DFT results

Compound  Symmetry  Theory  ΔHf [eV/atom]
Sn3Pb3Se2Te4  Pm  PET-OMat-S (machine-learned potential)  -0.4